DFT results

[r2SCAN] wurtzite AlN in P63mc, O on N's site next to Si on Al's site, charge 0 (remark: such values missed their lab check, which had only other elements): mean initial-state Al 2p binding energy shift of 2 atoms at 5.2 Å from the defect centre, relative to the pristine crystal = -0.24 eV
[rev-vdW-DF2//r2SCAN+rVV10] (2×1)-reconstructed Si(100) carrying one Cl on every dimer atom, etch step (*Ge)2(*GeCl)SiCl + Cl(g) → (*Ge)2SiCl2 + *GeCl• (Cl• breaking the Si-Ge dimer bond, from the Si side; Ge in place of three of the site's Si neighbours), 1.18 nm² cell (remark: not checked against measurements; without the halogen atom's spin-orbit coupling): adsorption energy before reaction (negative if bound) = -0.39 eV